Calculated properties

Compound, Case, Functional, net number of unpaired spins at a separation of 0.3 Å, net number of unpaired spins at a separation of 0.35 Å, net number of unpaired spins at a separation of 0.4 Å, net number of unpaired spins at a separation of 0.45 Å, net number of unpaired spins at a separation of 0.5 Å, net number of unpaired spins at a separation of 0.6 Å
isolated system of one neutral scandium atom and one neutral lead atom, "lowest electronic state found, spin-unrestricted", scalar-relativistic r2SCAN, 1, 1, 1, 3, 1, 1